Relaxed structures from a DFT study of these cases:
- the reaction Cu* + Hacnac(g) → Cu(acnac)* + H* (on O) (acnac = 4-iminopent-2-en-2-olate) at a top Cu atom (originally bonded to 3 O) on bare CuO(111)
- a top Cu atom (originally bonded to 3 O) carrying 1 acnac (the surface has 1 H on its O atoms; acnac = 4-iminopent-2-en-2-olate) on bare CuO(111)

They can include metastable forms and reference structures, such as a clean host or a free molecule. Learned potentials proposed many of the starting structures, and made any amorphous part.

A slab (C5Cu64H9NO65), relaxed in r2SCAN+rVV10 with the first 32 atoms held:
144
Lattice="11.4928 0 0 -4.6043 12.0532 0 0 0 27.5" pbc="T T F"
O -0.957 4.084 6
O 1.908 4.104 6.036
O 4.789 4.084 6
O 7.654 4.104 6.036
O -3.258 10.11 6.002
O -0.391 10.13 6.024
O 2.489 10.11 6.002
O 5.355 10.13 6.024
Cu 0.477 5.282 6.406
Cu 3.379 5.284 6.414
Cu 6.224 5.282 6.406
Cu 9.125 5.284 6.414
Cu -1.823 11.306 6.404
Cu 1.077 11.31 6.412
Cu 3.924 11.306 6.404
Cu 6.823 11.31 6.412
Cu 1.653 2.388 6.542
Cu 4.533 2.367 6.522
Cu 7.399 2.388 6.542
Cu 10.28 2.367 6.522
Cu -0.644 8.418 6.542
Cu 2.236 8.392 6.523
Cu 5.103 8.418 6.542
Cu 7.982 8.392 6.523
O 1.373 0.529 6.86
O 4.236 0.52 6.859
O 7.12 0.529 6.86
O 9.982 0.52 6.859
O 1.934 6.548 6.859
O 7.68 6.548 6.859
O -0.93 6.558 6.861
O 4.816 6.558 6.861
O 4.572 2.569 8.445
O 10.316 2.592 8.441
O 2.3 8.608 8.439
O 8.044 8.609 8.437
O 1.671 2.563 8.465
O 7.428 2.56 8.466
O -0.601 8.578 8.471
O 5.145 8.587 8.464
Cu 1.386 0.716 8.819
Cu 4.256 0.724 8.821
Cu 7.129 0.711 8.825
Cu 10 0.755 8.81
Cu -0.875 6.746 8.848
Cu 4.866 6.74 8.82
Cu 1.988 6.78 8.819
Cu 7.749 6.776 8.816
Cu 0.262 3.794 8.891
Cu 3.113 3.763 8.863
Cu 6.01 3.781 8.886
Cu 8.86 3.777 8.871
Cu -2.015 9.8 8.904
Cu 0.834 9.774 8.897
Cu 3.731 9.811 8.897
Cu 6.579 9.793 8.864
O 4.553 4.942 9.347
O 1.702 4.973 9.344
O 5.165 10.997 9.349
O -1.192 4.957 9.379
O 7.441 4.974 9.352
O -3.475 10.967 9.353
O -0.583 10.958 9.403
O 2.268 10.959 9.376
O 1.384 1.034 10.739
O 7.132 1.041 10.74
O 4.958 7.043 10.739
O 4.242 0.99 10.751
O 9.98 1.015 10.75
O 2.053 7.033 10.76
O 7.84 7.029 10.758
O -0.772 7.064 10.794
Cu -0.078 2.193 11.207
Cu 2.83 2.201 11.225
Cu 5.669 2.187 11.21
Cu 8.566 2.218 11.234
Cu 3.497 8.207 11.228
Cu 6.405 8.221 11.219
Cu 1.737 5.213 11.277
Cu 7.475 5.229 11.285
Cu -1.146 5.263 11.301
Cu 4.611 5.252 11.266
Cu -2.219 8.223 11.281
Cu -0.579 11.218 11.337
Cu -3.455 11.287 11.273
Cu 2.295 11.287 11.294
Cu 5.17 11.253 11.288
Cu 0.665 8.24 11.35
O 4.259 3.414 11.637
O 7.834 9.434 11.632
O 1.364 3.382 11.656
O 7.104 3.401 11.672
O 10.006 3.421 11.656
O 2.128 9.441 11.739
O 4.947 9.404 11.653
O -0.795 9.385 11.928
O 1.794 5.378 13.233
O 4.644 5.457 13.231
O 7.486 5.466 13.239
O -3.481 11.483 13.233
O 5.151 11.489 13.244
O -0.583 11.626 13.206
O 2.265 11.551 13.219
O -1.148 5.433 13.285
Cu 7.738 9.62 13.537
Cu 1.433 3.561 13.584
Cu 4.305 3.621 13.563
Cu 7.173 3.632 13.59
Cu 10.061 3.571 13.584
Cu 3.227 6.699 13.646
Cu 4.877 9.642 13.566
Cu 2.564 0.744 13.688
Cu 8.311 0.724 13.677
Cu 11.211 0.69 13.712
Cu 5.464 0.778 13.721
Cu 0.347 6.608 13.689
Cu 6.057 6.739 13.688
Cu 8.925 6.673 13.742
Cu 1.973 9.651 13.65
Cu -0.928 9.829 13.84
O 1.762 7.798 13.927
O 4.016 1.946 14.137
O 9.79 1.87 14.106
O 4.634 7.924 14.092
O 7.536 7.907 14.114
O 1.14 1.876 14.188
O 6.919 1.94 14.158
O -1.073 7.874 14.307
H -1.039 7.952 15.272
O 1.116 9.999 15.326
N -1.641 10.372 15.596
H -2.648 10.256 15.689
H 3.363 10.984 15.859
C 1.231 11.047 16.055
H 7.323 0.532 16.321
C -1.223 11.34 16.395
H 2.005 0.901 16.529
C 2.609 11.506 16.451
C 0.124 11.721 16.559
C 2.349 0.07 17.158
H 4.919 0.516 17.203
H -3.124 11.506 17.393
H 2.784 11.273 17.505
H 2.751 0.487 18.08

A slab (C5Cu64H9NO65), relaxed in r2SCAN+rVV10 with the first 32 atoms held:
144
Lattice="11.4928 0 0 -4.6043 12.0532 0 0 0 27.5" pbc="T T F"
O -0.957 4.084 6
O 1.908 4.104 6.036
O 4.789 4.084 6
O 7.654 4.104 6.036
O -3.258 10.11 6.002
O -0.391 10.13 6.024
O 2.489 10.11 6.002
O 5.355 10.13 6.024
Cu 0.477 5.282 6.406
Cu 3.379 5.284 6.414
Cu 6.224 5.282 6.406
Cu 9.125 5.284 6.414
Cu -1.823 11.306 6.404
Cu 1.077 11.31 6.412
Cu 3.924 11.306 6.404
Cu 6.823 11.31 6.412
Cu 1.653 2.388 6.542
Cu 4.533 2.367 6.522
Cu 7.399 2.388 6.542
Cu 10.28 2.367 6.522
Cu -0.644 8.418 6.542
Cu 2.236 8.392 6.523
Cu 5.103 8.418 6.542
Cu 7.982 8.392 6.523
O 1.373 0.529 6.86
O 4.236 0.52 6.859
O 7.12 0.529 6.86
O 9.982 0.52 6.859
O 1.934 6.548 6.859
O 7.68 6.548 6.859
O -0.93 6.558 6.861
O 4.816 6.558 6.861
O 4.584 2.586 8.437
O 10.339 2.584 8.439
O 2.283 8.603 8.445
O 8.028 8.61 8.44
O 7.437 2.545 8.47
O 1.69 2.565 8.467
O -0.617 8.586 8.464
O 5.133 8.589 8.464
Cu 1.414 0.716 8.825
Cu 4.282 0.744 8.808
Cu 7.153 0.69 8.832
Cu 10.031 0.747 8.81
Cu -0.89 6.746 8.831
Cu 4.846 6.747 8.825
Cu 1.974 6.781 8.834
Cu 7.727 6.773 8.814
Cu 0.28 3.793 8.893
Cu 3.126 3.772 8.871
Cu 6.026 3.78 8.889
Cu 8.872 3.761 8.865
Cu -2.029 9.81 8.896
Cu 0.818 9.781 8.887
Cu 3.718 9.801 8.909
Cu 6.568 9.796 8.869
O -1.184 4.947 9.355
O 4.567 4.947 9.357
O 1.714 4.977 9.371
O 7.459 4.962 9.35
O 2.257 10.938 9.405
O -3.486 10.973 9.363
O -0.594 10.987 9.361
O 5.15 10.994 9.353
O 1.483 1.026 10.748
O 4.332 1.006 10.735
O 7.223 1.007 10.743
O 10.084 0.999 10.748
O 4.893 7.064 10.749
O 2.006 7.05 10.798
O 7.772 7.026 10.753
O -0.816 7.059 10.755
Cu 0.023 2.181 11.211
Cu 2.922 2.207 11.229
Cu 5.768 2.175 11.212
Cu 8.659 2.19 11.23
Cu -2.282 8.21 11.247
Cu 6.353 8.226 11.23
Cu -1.115 5.246 11.27
Cu 1.765 5.226 11.31
Cu 7.508 5.214 11.288
Cu 4.638 5.257 11.274
Cu 3.436 8.226 11.278
Cu 0.598 8.256 11.317
Cu -0.533 11.25 11.294
Cu 5.223 11.247 11.29
Cu -3.398 11.276 11.286
Cu 2.328 11.257 11.319
O 4.359 3.41 11.645
O 10.095 3.393 11.64
O 7.783 9.436 11.646
O 1.458 3.386 11.681
O 7.203 3.375 11.679
O -0.874 9.431 11.746
O 4.898 9.416 11.668
O 2.038 9.421 11.88
O -1.075 5.379 13.232
O 4.722 5.433 13.24
O 7.57 5.453 13.239
O 5.332 11.477 13.245
O -0.414 11.56 13.185
O 2.45 11.571 13.212
O 1.851 5.434 13.28
O -3.303 11.457 13.25
Cu -1.319 3.531 13.567
Cu 1.566 3.583 13.597
Cu 4.438 3.58 13.57
Cu 7.301 3.62 13.598
Cu -3.609 9.599 13.565
Cu 5.023 9.634 13.573
Cu -0.103 0.669 13.719
Cu 2.745 0.707 13.67
Cu 5.642 0.744 13.745
Cu 8.492 0.723 13.694
Cu 0.354 6.611 13.684
Cu -2.46 6.687 13.678
Cu 3.334 6.655 13.749
Cu 6.152 6.722 13.695
Cu -0.671 9.664 13.658
Cu 2.275 9.734 13.8
O -1.012 7.837 14.006
O 1.325 1.873 14.127
O 4.735 7.908 14.131
O 7.624 7.89 14.096
O 9.974 1.84 14.156
O 4.193 1.9 14.158
O 7.095 1.929 14.18
O 1.843 7.831 14.26
H 1.744 7.989 15.212
O 0.205 9.939 15.36
N 2.98 10.082 15.592
H 3.932 9.759 15.754
H -1.918 11.25 15.783
C 0.202 11.037 16.02
C 2.674 11.122 16.346
H 3.495 0.655 16.427
C -1.122 11.618 16.435
C 1.373 11.662 16.447
H 8.673 0.648 16.579
H 5.868 0.509 17.037
C 3.76 11.803 17.128
H 4.635 11.162 17.239
H -1.354 11.284 17.45
H 8.02 0.07 18.111

A slab (C5Cu64H9NO65), relaxed in r2SCAN+rVV10 with the first 32 atoms held:
144
Lattice="11.4928 0 0 -4.6043 12.0532 0 0 0 27.5" pbc="T T F"
O -0.957 4.084 6
O 1.908 4.104 6.036
O 4.789 4.084 6
O 7.654 4.104 6.036
O -3.258 10.11 6.002
O -0.391 10.13 6.024
O 2.489 10.11 6.002
O 5.355 10.13 6.024
Cu 0.477 5.282 6.406
Cu 3.379 5.284 6.414
Cu 6.224 5.282 6.406
Cu 9.125 5.284 6.414
Cu -1.823 11.306 6.404
Cu 1.077 11.31 6.412
Cu 3.924 11.306 6.404
Cu 6.823 11.31 6.412
Cu 1.653 2.388 6.542
Cu 4.533 2.367 6.522
Cu 7.399 2.388 6.542
Cu 10.28 2.367 6.522
Cu -0.644 8.418 6.542
Cu 2.236 8.392 6.523
Cu 5.103 8.418 6.542
Cu 7.982 8.392 6.523
O 1.373 0.529 6.86
O 4.236 0.52 6.859
O 7.12 0.529 6.86
O 9.982 0.52 6.859
O 1.934 6.548 6.859
O 7.68 6.548 6.859
O -0.93 6.558 6.861
O 4.816 6.558 6.861
O 4.591 2.571 8.442
O 10.336 2.587 8.44
O 2.283 8.611 8.439
O 8.029 8.608 8.439
O 1.689 2.558 8.464
O 7.444 2.561 8.466
O -0.614 8.581 8.47
O 5.13 8.587 8.465
Cu 1.411 0.707 8.823
Cu 4.279 0.727 8.817
Cu 7.159 0.714 8.822
Cu 10.032 0.749 8.814
Cu -0.895 6.747 8.843
Cu 4.859 6.74 8.825
Cu 1.976 6.778 8.814
Cu 7.734 6.779 8.822
Cu 0.28 3.789 8.892
Cu 3.13 3.76 8.866
Cu 6.027 3.783 8.888
Cu 8.877 3.773 8.871
Cu -2.03 9.798 8.909
Cu 0.821 9.785 8.883
Cu 3.72 9.815 8.891
Cu 6.566 9.789 8.877
O 1.718 4.969 9.349
O 4.568 4.94 9.357
O -1.177 4.952 9.378
O 7.459 4.971 9.351
O -3.487 10.959 9.372
O -0.598 10.966 9.39
O 2.258 10.971 9.362
O 5.153 10.996 9.357
O 1.477 1.03 10.733
O 4.328 0.986 10.745
O 7.229 1.023 10.744
O 4.931 7.049 10.746
O 10.083 1.002 10.755
O 2.011 7.037 10.754
O 7.794 7.037 10.764
O -0.832 7.073 10.785
Cu 0.023 2.187 11.209
Cu 2.918 2.196 11.232
Cu 5.759 2.172 11.208
Cu 8.667 2.201 11.236
Cu 3.466 8.206 11.206
Cu 1.771 5.222 11.283
Cu 4.637 5.247 11.278
Cu 7.508 5.213 11.283
Cu -1.103 5.26 11.298
Cu -2.286 8.236 11.304
Cu 0.601 8.243 11.295
Cu 6.376 8.232 11.265
Cu -0.544 11.224 11.322
Cu 5.225 11.243 11.297
Cu -3.404 11.28 11.287
Cu 2.348 11.281 11.283
O 2.06 9.435 11.642
O 1.458 3.387 11.673
O 4.353 3.398 11.652
O 7.197 3.37 11.669
O 10.102 3.411 11.656
O 4.9 9.409 11.67
O 7.781 9.45 11.747
O -0.844 9.4 11.894
O 1.862 5.448 13.241
O 4.685 5.44 13.241
O 7.56 5.394 13.235
O -3.301 11.539 13.199
O -0.401 11.602 13.192
O -1.032 5.427 13.279
O 2.439 11.466 13.251
O 5.321 11.464 13.252
Cu -1.307 3.562 13.581
Cu 1.558 3.612 13.59
Cu 4.434 3.591 13.58
Cu 7.291 3.562 13.588
Cu 2.163 9.609 13.555
Cu 5.012 9.62 13.585
Cu -0.107 0.712 13.674
Cu 2.742 0.74 13.734
Cu 5.645 0.73 13.712
Cu 8.486 0.669 13.707
Cu -2.492 6.631 13.694
Cu 0.435 6.656 13.733
Cu 3.304 6.722 13.705
Cu 6.132 6.682 13.669
Cu -3.532 9.637 13.667
Cu -0.594 9.774 13.795
O 7.595 7.817 13.995
O 9.946 1.854 14.097
O 1.87 7.889 14.105
O 4.744 7.905 14.119
O 1.309 1.92 14.157
O 4.227 1.91 14.175
O 7.094 1.865 14.182
O -1.024 7.864 14.263
H -1.117 8.011 15.218
O -2.674 9.929 15.37
N 0.095 10.126 15.598
H 1.058 9.833 15.754
H 6.675 11.218 15.771
C -2.697 11.034 16.02
C -0.228 11.164 16.346
H 0.571 0.63 16.43
C -4.032 11.593 16.43
C -1.538 11.682 16.443
H 5.749 0.712 16.572
H 2.94 0.531 17.027
C 0.846 11.867 17.126
H 1.729 11.239 17.246
H -4.265 11.249 17.442
H 5.097 0.136 18.105

A slab (C5Cu64H9NO65), relaxed in r2SCAN+rVV10 with the first 32 atoms held:
144
Lattice="11.4928 0 0 -4.6043 12.0532 0 0 0 27.5" pbc="T T F"
O -0.957 4.084 6
O 1.908 4.104 6.036
O 4.789 4.084 6
O 7.654 4.104 6.036
O -3.258 10.11 6.002
O -0.391 10.13 6.024
O 2.489 10.11 6.002
O 5.355 10.13 6.024
Cu 0.477 5.282 6.406
Cu 3.379 5.284 6.414
Cu 6.224 5.282 6.406
Cu 9.125 5.284 6.414
Cu -1.823 11.306 6.404
Cu 1.077 11.31 6.412
Cu 3.924 11.306 6.404
Cu 6.823 11.31 6.412
Cu 1.653 2.388 6.542
Cu 4.533 2.367 6.522
Cu 7.399 2.388 6.542
Cu 10.28 2.367 6.522
Cu -0.644 8.418 6.542
Cu 2.236 8.392 6.523
Cu 5.103 8.418 6.542
Cu 7.982 8.392 6.523
O 1.373 0.529 6.86
O 4.236 0.52 6.859
O 7.12 0.529 6.86
O 9.982 0.52 6.859
O 1.934 6.548 6.859
O 7.68 6.548 6.859
O -0.93 6.558 6.861
O 4.816 6.558 6.861
O 4.573 2.582 8.44
O 10.316 2.586 8.442
O 2.296 8.61 8.439
O 8.04 8.607 8.44
O 1.674 2.556 8.467
O 7.423 2.561 8.468
O -0.603 8.58 8.469
O 5.141 8.589 8.463
Cu 1.387 0.704 8.827
Cu 4.257 0.74 8.809
Cu 7.134 0.713 8.826
Cu 10.008 0.748 8.814
Cu -0.887 6.744 8.839
Cu 4.869 6.746 8.827
Cu 1.987 6.777 8.813
Cu 7.739 6.78 8.823
Cu 0.263 3.786 8.891
Cu 3.112 3.767 8.865
Cu 6.009 3.789 8.887
Cu 8.859 3.772 8.869
Cu -2.02 9.798 8.907
Cu 0.831 9.785 8.878
Cu 3.729 9.814 8.895
Cu 6.576 9.786 8.883
O 1.699 4.971 9.346
O 7.445 4.976 9.35
O -1.193 4.95 9.371
O 4.552 4.95 9.355
O -3.478 10.95 9.385
O -0.587 10.975 9.37
O 2.265 10.966 9.37
O 5.162 10.993 9.362
O 1.404 1.032 10.739
O 4.253 1.008 10.734
O 7.151 1.027 10.751
O 10.007 1.008 10.756
O 2.049 7.031 10.753
O 7.814 7.037 10.77
O -0.805 7.059 10.778
O 4.964 7.056 10.75
Cu -0.053 2.19 11.21
Cu 2.841 2.209 11.229
Cu 5.684 2.187 11.204
Cu 8.589 2.206 11.234
Cu 3.496 8.207 11.217
Cu 1.734 5.225 11.28
Cu 7.465 5.221 11.28
Cu -1.143 5.255 11.291
Cu 4.6 5.263 11.275
Cu -2.255 8.229 11.288
Cu 0.638 8.233 11.275
Cu 6.414 8.239 11.291
Cu -0.566 11.245 11.297
Cu 5.194 11.249 11.302
Cu -3.427 11.276 11.302
Cu 2.309 11.28 11.295
O 4.275 3.418 11.641
O 1.379 3.396 11.667
O 7.123 3.383 11.659
O 10.024 3.413 11.654
O 2.085 9.429 11.663
O 4.931 9.409 11.677
O -0.803 9.402 11.817
O 7.844 9.44 11.803
O 7.464 5.405 13.233
O 1.776 5.457 13.236
O 4.595 5.461 13.239
O -3.386 11.557 13.208
O -0.512 11.61 13.185
O -1.123 5.427 13.27
O 2.326 11.472 13.266
O 5.222 11.479 13.259
Cu 1.451 3.627 13.585
Cu 4.334 3.614 13.569
Cu 7.193 3.575 13.58
Cu 10.092 3.563 13.581
Cu 2.038 9.617 13.585
Cu 4.91 9.636 13.587
Cu -0.209 0.716 13.696
Cu 5.537 0.747 13.699
Cu 8.38 0.678 13.712
Cu 2.628 0.764 13.731
Cu 8.905 6.634 13.685
Cu 0.339 6.66 13.709
Cu 3.21 6.739 13.707
Cu 6.038 6.694 13.68
Cu -3.647 9.67 13.74
Cu -0.815 9.786 13.7
O 7.503 7.817 14.023
O 4.114 1.93 14.149
O 9.842 1.859 14.115
O 1.758 7.892 14.092
O 4.65 7.925 14.139
O 1.187 1.944 14.163
O 6.987 1.88 14.168
O -1.123 7.874 14.213
H -1.186 8.038 15.168
O -0.962 10.061 15.579
N 7.562 10.13 15.598
H 6.657 9.742 15.857
H 0.952 11.719 15.909
C -1.12 11.226 16.113
C -3.629 11.182 16.315
C -2.351 11.816 16.355
C 0.126 11.909 16.601
H 4.6 0.93 16.725
H 11.131 0.714 16.753
H 2.279 0.718 16.865
H 5.916 11.181 17.248
C 6.81 11.803 17.192
H 0.415 11.468 17.559
H -4.31 12 18.197

A slab (C5Cu64H9NO65), relaxed in r2SCAN+rVV10 with the first 32 atoms held:
144
Lattice="11.4928 0 0 -4.6043 12.0532 0 0 0 27.5" pbc="T T F"
O -0.957 4.084 6
O 1.908 4.104 6.036
O 4.789 4.084 6
O 7.654 4.104 6.036
O -3.258 10.11 6.002
O -0.391 10.13 6.024
O 2.489 10.11 6.002
O 5.355 10.13 6.024
Cu 0.477 5.282 6.406
Cu 3.379 5.284 6.414
Cu 6.224 5.282 6.406
Cu 9.125 5.284 6.414
Cu -1.823 11.306 6.404
Cu 1.077 11.31 6.412
Cu 3.924 11.306 6.404
Cu 6.823 11.31 6.412
Cu 1.653 2.388 6.542
Cu 4.533 2.367 6.522
Cu 7.399 2.388 6.542
Cu 10.28 2.367 6.522
Cu -0.644 8.418 6.542
Cu 2.236 8.392 6.523
Cu 5.103 8.418 6.542
Cu 7.982 8.392 6.523
O 1.373 0.529 6.86
O 4.236 0.52 6.859
O 7.12 0.529 6.86
O 9.982 0.52 6.859
O 1.934 6.548 6.859
O 7.68 6.548 6.859
O -0.93 6.558 6.861
O 4.816 6.558 6.861
O 4.565 2.582 8.441
O 10.308 2.586 8.442
O 2.289 8.61 8.439
O 8.034 8.606 8.441
O 1.666 2.557 8.467
O 7.415 2.561 8.468
O -0.609 8.58 8.47
O 5.134 8.589 8.464
Cu 1.382 0.704 8.827
Cu 4.251 0.74 8.809
Cu 7.13 0.714 8.826
Cu 10.003 0.748 8.814
Cu -0.892 6.744 8.839
Cu 4.864 6.745 8.827
Cu 1.983 6.777 8.813
Cu 7.734 6.78 8.823
Cu 0.255 3.787 8.891
Cu 3.104 3.767 8.865
Cu 6.001 3.789 8.887
Cu 8.85 3.773 8.869
Cu -2.025 9.798 8.908
Cu 0.826 9.785 8.878
Cu 3.723 9.813 8.895
Cu 6.571 9.785 8.882
O 1.69 4.971 9.346
O -1.201 4.951 9.371
O 4.544 4.95 9.356
O 7.436 4.976 9.35
O -3.484 10.95 9.383
O -0.592 10.975 9.37
O 2.261 10.966 9.37
O 5.157 10.992 9.361
O 1.397 1.032 10.738
O 4.246 1.008 10.736
O 7.144 1.028 10.75
O 9.999 1.009 10.756
O 2.046 7.031 10.753
O 7.811 7.037 10.771
O -0.81 7.058 10.778
O 4.961 7.055 10.751
Cu -0.06 2.19 11.21
Cu 2.833 2.21 11.229
Cu 5.677 2.187 11.206
Cu 8.582 2.206 11.235
Cu 3.493 8.206 11.218
Cu 1.727 5.225 11.279
Cu 7.458 5.221 11.282
Cu -1.15 5.255 11.291
Cu 4.593 5.263 11.277
Cu -2.259 8.229 11.287
Cu 0.634 8.233 11.276
Cu 6.411 8.239 11.291
Cu -0.575 11.245 11.297
Cu 5.186 11.249 11.3
Cu -3.437 11.276 11.3
Cu 2.302 11.28 11.294
O 4.267 3.418 11.642
O 1.372 3.398 11.667
O 7.116 3.382 11.661
O 10.017 3.412 11.654
O 2.082 9.429 11.662
O 4.928 9.408 11.678
O -0.808 9.403 11.818
O 7.84 9.439 11.8
O 7.456 5.404 13.234
O 1.769 5.456 13.235
O 4.585 5.461 13.242
O -3.401 11.558 13.205
O -0.529 11.61 13.185
O -1.132 5.427 13.27
O 2.309 11.473 13.265
O 5.205 11.478 13.258
Cu 1.442 3.626 13.586
Cu 4.321 3.614 13.57
Cu 7.181 3.576 13.582
Cu 10.079 3.564 13.581
Cu 2.025 9.618 13.582
Cu 4.896 9.636 13.588
Cu -0.225 0.715 13.694
Cu 5.521 0.747 13.7
Cu 8.364 0.679 13.711
Cu 2.612 0.765 13.729
Cu 8.897 6.635 13.685
Cu 0.331 6.661 13.707
Cu 3.201 6.739 13.709
Cu 6.027 6.693 13.683
Cu -3.664 9.67 13.739
Cu -0.837 9.787 13.7
O 7.493 7.815 14.023
O 9.827 1.86 14.115
O 1.75 7.893 14.09
O 4.638 7.926 14.144
O 1.172 1.943 14.161
O 4.097 1.929 14.151
O 6.971 1.881 14.167
O -1.133 7.877 14.212
H -1.197 8.04 15.167
O -0.987 10.066 15.578
N 7.536 10.136 15.597
H 6.631 9.748 15.858
H 0.925 11.73 15.911
C -1.146 11.231 16.111
C -3.655 11.189 16.312
C -2.376 11.823 16.348
C 0.1 11.91 16.607
H 4.573 0.928 16.746
H 11.122 0.73 16.775
H 2.253 0.728 16.853
H 5.887 11.195 17.236
C 6.788 11.807 17.195
H 0.391 11.453 17.558
H -4.332 11.98 18.205
